First-principles data

According to r2SCAN, Zr5Co (P4/mmm) has an atomic volume of 20.7 Å^3/atom.
At the BEEF-vdW level, tetragonal BaNiPF (#129) (+0.8% biaxial strain parallel to (001)) shows an atomic volume of 19.5 Å^3/atom.
According to N12, monoclinic Hg<sub>3</sub>Se<sub>2</sub>Te (#8) has an atomic volume of 31.5 Å^3/atom.
According to HSE06, trigonal BaMgCu<sub>2</sub>Al<sub>2</sub> (#164) has an E<sub>f</sub> of -0.20 eV per atom.
According to PET-OMat-S (machine-learned potential), orthorhombic Sr<sub>2</sub>ZnNi<sub>3</sub>Si<sub>4</sub>N<sub>2</sub> (#21) has an E<sub>f</sub> of -0.68 eV per atom.
According to r2SCAN+SOC, orthorhombic Ti<sub>2</sub>MoAlN<sub>2</sub> (#44) has a N(E) within ~0.2 eV of E<sub>F</sub> of 0.632 states/eV per atom.
At the PET-OMat-S (machine-learned potential) level, orthorhombic MoRu<sub>3</sub>Al<sub>2</sub> (#65) shows an E<sub>f</sub> of -0.45 eV per atom.
According to HSE06+BSE, ScZrTaO6 (P42nm) (+1.2% biaxial strain in the (001) plane) has a lowest direct exciton binding energy of 0.518 eV and an index of refraction n at a wavelength of 589 nm accounting for electron-hole attraction of 2.279.
At the r2SCAN+D3(BJ) level, Zr2PtS4Se2 (C2/m) shows a mean distance between the zirconium site and the 6 closest atoms of 2.580 Å.
According to AM05, tetragonal Mn<sub>2</sub>CdGe (#107) (remark: doubtful: it includes the strain energy of another functional's geometry) has an E<sub>f</sub> of 0.06 eV per atom.
At the PBEsol level, tetragonal FeCo<sub>2</sub>NiN (#123) shows a N(E) within ~0.2 eV of E<sub>F</sub> of 1.038 states/eV per atom, a spin polarisation near the Fermi level of -51.95 %, a polycrystalline shear modulus in the Voigt-Reuss-Hill approximation of 111.4 GPa, a Hill Young's modulus E<sub>H</sub> of 288.9 GPa, an elastic modulus C<sub>11</sub> of 473.7 GPa and an elastic modulus C<sub>12</sub> of 135.3 GPa.
At the r2SCAN level, tetragonal AuGaTe<sub>2</sub> (#122) shows a density of 7.205 g cm⁻³, a mean nearest-neighbour (NN) spacing of 2.675 Å, an a of 6.260 Å, a c-axis length of 12.28 Å and a mean distance between the gold site and the 4 closest atoms of 2.731 Å.